Calculated properties

HgCdTe₂ (#8) by r2SCAN+rVV10 (remark: without LO-TO splitting) → highest phonon wavenumber at q = 0 (without LO–TO splitting) 148 cm⁻¹
BaY6Si3B6O24F2 (P3m1) by r2SCAN (remark: signs depend on the cell's orientation) → second-harmonic generation coefficient d33 3.58 pm/V, second-harmonic generation coefficient d31 -1.87 pm/V, second-harmonic generation coefficient d22 0.38 pm/V
Y₃VO₆ (#36), at a temperature of 600 K by r2SCAN+U → wavenumber below which vibrational modes carry 50% of the heat current 59 cm⁻¹, wavenumber below which vibrational modes carry 90% of the heat current 206 cm⁻¹
NiPdV₂O₈ (#164) by r2SCAN+U and HSE06 → static dielectric constant 11.0